Calculated properties

At the ωB97M-V//ωB97X-D3(BJ) level, the gas-phase dissociative ionization e⁻ + LuI2 → LuI + I⁺ + 2 e⁻ (remark: not checked against measurements; includes a large, rough spin-orbit shift) shows a thermodynamic threshold energy at 0 K of 13.23 eV.

At the r2SCAN-D4//ωB97X-D3(BJ) level, the gas-phase dissociative ionization e⁻ + Zr(OMe)4(NH3) → Zr(OMe)4 + NH3⁺ + 2 e⁻ (remark: not checked against measurements) shows a thermodynamic threshold energy at 0 K of 10.47 eV.

According to r2SCAN-D4//ωB97X-D3(BJ), the gas-phase dissociative ionization e⁻ + ZnCl(Me-amd) → Zn(Me-amd) + Cl⁺ + 2 e⁻ (Me-amd: N,N'-dimethylacetamidinato) (remark: not checked against measurements) has a thermodynamic threshold energy at 0 K of 17.65 eV.

At the B2GP-PLYP-D3(BJ)//ωB97X-D3(BJ) level, the gas-phase dissociative electron attachment e⁻ + Si(CH2SiMe3)F3 → SiF3 + CH2SiMe3⁻ (remark: not checked against measurements) shows a thermodynamic threshold energy at 0 K of 3.57 eV.

According to CCSD(T)//ωB97X-D3(BJ), the gas-phase dissociative ionization e⁻ + InH2(NHMe) → InH2 + NHMe⁺ (rearranged) + 2 e⁻ (remark: not checked against measurements) has a thermodynamic threshold energy at 0 K of 8.99 eV.

At the ωB97M-V//ωB97X-D3(BJ) level, the gas-phase ion-pair formation e⁻ + thiophene → C4H3S⁺ (SMILES [c]1ccsc1) + H⁻ + e⁻ (remark: not checked against measurements; a ground state's spin is unsure) shows a thermodynamic threshold energy at 0 K of 12.76 eV.

According to CCSD(T)//ωB97X-D3(BJ), the gas-phase dissociative electron attachment e⁻ + Cu(PF3) → Cu + PF3⁻ (remark: not checked against measurements) has a thermodynamic threshold energy at 0 K of 0.80 eV.

At the B2GP-PLYP-D3(BJ)//ωB97X-D3(BJ) level, the gas-phase dissociative electron attachment e⁻ + InHEt2 → InHEt⁻ + C2H5 (remark: not checked against measurements) shows a thermodynamic threshold energy at 0 K of 1.15 eV.

According to PBE0-D3(BJ)//ωB97X-D3(BJ), the gas-phase dissociative ionization e⁻ + SiCl3(O2CH) → SiCl3⁺ + O2CH + 2 e⁻ (remark: not checked against measurements) has a thermodynamic threshold energy at 0 K of 12.67 eV.

At the CCSD(T)//ωB97X-D3(BJ) level, the gas-phase dissociative electron attachment e⁻ + pyrazine → C4H3N2 (SMILES [c]1cnccn1) + H⁻ (remark: not checked against measurements) shows a thermodynamic threshold energy at 0 K of 3.87 eV.

According to ωB97M-V//ωB97X-D3(BJ), the gas-phase dissociative ionization e⁻ + TaF5(NHMe2) → TaF5 + HNMe2⁺ + 2 e⁻ (remark: not checked against measurements) has a thermodynamic threshold energy at 0 K of 9.73 eV.

According to ωB97M-V//ωB97X-D3(BJ), the gas-phase dissociative ionization e⁻ + RhCp(py) → Rh(py) + Cp⁺ + 2 e⁻ (py: pyridine) (remark: not checked against measurements) has a thermodynamic threshold energy at 0 K of 11.97 eV.

At the PBE0-D3(BJ)//ωB97X-D3(BJ) level, the ionizing electron–GaF(NH2) collision producing GaF + NH2⁺ + 2e in the gas phase (remark: not checked against measurements) shows a thermodynamic threshold energy at 0 K of 12.31 eV.

At the PBE0-D3(BJ)//ωB97X-D3(BJ) level, the gas-phase dissociative ionization e⁻ + AlMe2(OMe) → AlMe(OMe)⁺ + CH3 + 2 e⁻ (remark: not checked against measurements) shows a thermodynamic threshold energy at 0 K of 9.85 eV.

According to PBE0-D3(BJ)//ωB97X-D3(BJ), the gas-phase dissociative electron attachment e⁻ + GaH2(OtBu) → GaH(OtBu) + H⁻ (remark: not checked against measurements) has a thermodynamic threshold energy at 0 K of 2.60 eV.

At the PBE0-D3(BJ)//ωB97X-D3(BJ) level, the gas-phase dissociative ionization e⁻ + BMe3(AsH3) → BMe2(AsH3)⁺ + CH3 + 2 e⁻ (remark: not checked against measurements) shows a thermodynamic threshold energy at 0 K of 9.19 eV.